{"compound": "FePbO2", "space_group": "P4/mmm", "method": "LDA", "average volume per atom [Å3/atom]": 13.1}
{"compound": "Hf2GeSiO8", "space_group": "C2/m", "method": "SevenNet-l3i5 (machine-learned potential)", "formation enthalpy [eV atom⁻¹]": -2.72}
{"compound": "AlGa7P3As5", "space_group": "Cm", "system": "[001] axis strained uniaxially by -1.5%", "method": "GFN1-xTB (tight binding)", "average volume per atom [Å3/atom]": 22.9}
{"compound": "Mg3Al2O6", "space_group": "R3m", "method": "r2SCAN+D4", "remark": "doubtful", "harmonic average of the effective mass of holes over crystal directions [mₑ]": 2.841}